First-principles data

When PdV2AsTe (space group P21/m) is calculated with SevenNet-0 (machine-learned potential), the bulk modulus is 84 GPa. When ZnTe (cubic ZnS type, F-43m) is measured, the bulk modulus is 51 GPa (mean cation polyhedral modulus, equals crystal's by symmetry). When rock-salt ZnTe (space group Fm-3m) is calculated with r2SCAN, the bulk modulus is 62 GPa. When PtSn (space group Pm-3m) is calculated with PBEsol, the bulk modulus is 142 GPa. When GdOH (space group R-3m) is calculated with GAM, the bulk modulus is 93 GPa. We ran MACE-MPA-0 (machine-learned potential) on Mn2Ti3GaS8 (space group R-3m) (remark: not the ground state) and found that its bulk modulus is 84 GPa. We ran r2SCAN on L12 Al3Nb and found that its bulk modulus is 134 GPa. When CrCo (space group Pm-3m) is calculated with r2SCAN (remark: doubtful), the bulk modulus is 130 GPa. We ran HSE06 on TlAg2 (space group Cmcm) and found that its bulk modulus is 50 GPa. We ran PET-MAD-S 1.6+D3(BJ) (machine-learned potential) on SrPbV2O8 (space group P-3) and found that its bulk modulus is 29 GPa. We ran PBEsol on Zn3Sb2 (space group P-3m1) and found that its bulk modulus is 59 GPa. We ran SevenNet-0+D3(BJ) (machine-learned potential) on ScY3La2Se9 (space group P3m1) and found that its bulk modulus is 53 GPa. When MgNi4Zn3 (space group P4/mmm) (on the lattice of MgPd4Zn3) is calculated with PBEsol, the bulk modulus is 58 GPa.